cubic boron monoarsenide, Na at an interstitial site (Na(i)), charge state +1; HSE; sodium–boron distance for the 4 closest boron neighbors 2.18 Å; Na–B bond-stretching force constant (4 nearest B neighbours) 6.3 eV/Å²; sodium–arsenic distance for the 6 closest arsenic neighbors 2.49 Å; Na–As bond-stretching force constant (6 nearest As neighbours) 5.5 eV/Å²